- dehydrated a-SiO2 surface carrying free OH groups (1.4 per nm²) alongside strained, exposed Si atoms, C atom (bonded to 3 H and O) of intact adsorbed Hf(MeCp)2Me(OMe), coverage 0.69 per nm²: HSE06 ΔSCF on r²SCAN+rVV10 geometries (remark: its lab check passed, but had no case like this; one small patch, and a learned potential made the glass; the surface is metastable, as it has a lower form) core-level C 1s binding energy (from the vacuum level of the adsorbate-free surface, calibrated to one measured line) 291.96 eV